Computed values

We ran HSE06 on tetragonal CaCoGeSi2 (I4mm, #107) and found that its B0 is 108 GPa. When orthorhombic CuAsS (Pmn21, #31) is calculated with PBEsol (remark: without LO-TO splitting), the highest phonon wavenumber at q = 0 (without LO–TO splitting) is 347 cm^-1.